Simulation summary

Compound, Symmetry, Case, measured, Method, Remark, Result
Pd2AuSn2, P3m1, -, -, r²SCAN, -, incompressibility 114 GPa
BaAlF5, P212121, -, -, r²SCAN, -, particle elongation (Gibbs–Wulff construction) 1.09; degree of flatness of the equilibrium particle shape 1.05; largest {hkl} Wulff area fraction 58 %; weighted surface energy of the Wulff shape 0.424 J m-2; formation energy of a 5 nm nanoparticle -4.017 eV/atom; equilibrium crystal shape (ECS) sphericity Ψ 0.83
brannerite cadmium metavanadate, -, (10-1) surface plane, -, r2SCAN+rVV10, -, surface energy 0.67 J m-2
K2SrSnSe4, I-42m, -, -, HSE06+D3, -, computed bandgap energy 2.87 eV
coesite (SiO2), C2/c, -, -, r²SCAN, -, ionisation energy of a hydrogen-like donor 327.8 meV; donor Bohr radius 4.5 Å; effective static dielectric constant seen by a point charge 5.1
molybdenum ruthenium phosphide (Mo2RuP), C2/m, -, -, r²SCAN, -, V/N 14.0 Å3/atom
manganese vanadium oxide (MnVO4), Cmcm, -, -, r2SCAN+U, -, V/N 12.0 Å3/atom
A15 Mo3Al, -, (100) surface plane, -, the study of adsorption in BEEF-vdW (on RPBE's structures), -, standard deviation σ_BEEF of the binding energy of adsorbed CO 0.15 eV
Ag2HgGeTe2S2, P1, -, -, r²SCAN, -, V/N 27.4 Å3/atom
intermetallic HfNi4Au, F-43m, -, -, r²SCAN, -, formation enthalpy -0.43 eV/atom
nickel rhodium sulfide (Ni2RhS4), Imma, (110) surface plane, -, "BEEF-vdW, on RPBE's structures", -, "ΔE_ads of H* (DFT, BEEF-vdW) -0.18 eV; ΔE_ads of S* (DFT, BEEF-vdW) 0.24 eV; BEEF-vdW adsorption energy of H relative to that of S -0.42 eV"
Mg2InPN4, Pmn21, -, -, r2SCANh, -, computed min. direct gap 3.15 eV; computed Eg (with SOC) 3.15 eV; ρ_calc 4.40 g/cm3; E_compound − E_competing phases 8 meV per atom
gadolinium silver selenide (GdAg3Se3), R-3, -, -, r²SCAN, -, shear elastic modulus 22 GPa; elastic modulus 56 GPa
AgBS2, I-42d, nonmagnetic calculation, -, r²SCAN, -, V/N 16.1 Å3/atom
strontium magnesium uranium oxide (Sr2MgUO6), P21/c, -, -, "r2SCAN (on a learned potential's structures, which DFT didn't relax again where its forces were small, with any size correction from that potential's own relaxations)", -, activation barrier for interstitial hydrogen migration in three dimensions 0.357 eV
intermetallic Mg2Ag5Zn5, C2/m, (001) surface plane, -, r2SCAN+rVV10, -, surface energy 1.24 J m-2
CsCl-type ruthenium monosilicide, -, compare: structure, RuSi (phase not stated): formation enthalpy = -15.9 kcal/mol (298 K), BEEF-vdW, -, formation energy calculated with the BEEF-vdW functional -0.622 eV/atom; BEEF-vdW ensemble standard deviation of the formation energy 0.237 eV/atom; standard deviation σ of ΔE vs. the lower-energy crystal structure in the trial report 62 meV per atom; ensemble probability of being more stable than the lower-energy structure reported in its trial 52 %
AgSbSe3, Pnma, -, -, r2SCAN+rVV10, -, V/N 27.0 Å3/atom
Ba24MnSi7O40, I-4m2, (110) surface plane, -, r²SCAN, -, surface energy 0.79 J m-2
intermetallic Ti3Ir2In3, P-62m, -, -, r²SCAN, -, computed bandgap energy 0.00 eV
Hg2CdSeS2, Imm2, -, -, r2SCAN+rVV10, -, V/N 26.5 Å3/atom
pyrochlore thulium stannate, -, -, -, HSE06, 4f levels left out, computed bandgap energy 4.51 eV
yttrium titanium oxide (Y2Ti3O9), Pnma, -, -, an optimally tuned hybrid (PBE-based), -, tuned short-range Hartree–Fock exchange fraction 22.4 %; second central moment of the Wannier function used in the tuning procedure 1.13 Å²
infinite-layer SrCuO2, P4/mmm, -, -, r2SCAN+U, -, largest atomic magnetic moment 0.54 μ_B; saturation magnetisation μ_0M_s 0.00 T
defect chalcopyrite ZnGa2Se4, I-4, -, -, "the study of doping limits (r2SCAN+rVV10, against HSE06's band edges)", -, E_CBM − E_pin for n-type doping 0.52 eV; p-type Fermi-level pinning energy above the valence-band maximum 0.64 eV; larger of the n-type and p-type doping limits 0.64 eV
barium platinum oxide (Ba4PtO6), R-3c, (12-32) surface plane, -, r²SCAN, -, surface energy 0.86 J m-2
NbGe38Sb7I8, R3, -, -, HSEsol, -, V/N 23.4 Å3/atom
Ti5GeN4, P63/mmc, -, -, r²SCAN, -, ρ_calc 5.68 g/cm3; E_compound − E_competing phases 13 meV per atom; cohesive energy of the solid 6.33 eV/atom; density of states at the Fermi energy 0.45 per eV per atom
niobium cobalt germanide (Nb4CoGe), P4/mcc, -, -, r²SCAN, -, ρ_calc 8.53 g/cm3; E_compound − E_competing phases 34 meV per atom; cohesive energy of the solid 5.99 eV/atom; density of states at the Fermi energy 0.81 per eV per atom
lithium niobium oxide (Li5Nb6O18), P1, (1-10) surface plane, -, r²SCAN, -, surface energy 0.97 J m-2
Sr16MgGe14ReO48, Fm-3m, -, -, r2SCANh, the magnetic order is undecided, magnetization M 0.01 μ_B/atom
HfTiO4, P-1, interstitial S, -, "the study of a defect (r2SCAN, against HSE06's band edges)", -, "ΔHf of the defect at EF = E_VBM + Eg/2 in its most favorable growth limit 4.29 eV; ΔEf of the interstitial (EF at mid-gap, μ of the pure element) 4.29 eV"